First-principles data

Formula & Space group & Functional & Result \\
\hline
Co5Al & Cmmm & DFT-r2SCAN & interband ε2 (3 eV) 13; interband ε2 (5 eV) 5.3 \\
Th (thorium) & #225 & DFT-r2SCAN & interband ε2 (3 eV) 11; interband ε2 (5 eV) 5.2 \\
SrPdCuSb$_{2}$ & #119 & DFT-r2SCAN & field gradient Vzz (Sr) -0.63 ×10²¹ V/m²; field gradient's asymmetry (Sr) 0.00; quadrupole coupling size (Sr) 4.62 MHz; highest NQR line (Sr) 0.769 MHz; field gradient Vzz (Cu) -0.53 ×10²¹ V/m²; field gradient's asymmetry (Cu) 0.00 \\
SrCu$_{2}$ & #191 & DFT-r2SCAN & volume 22 Å³/atom \\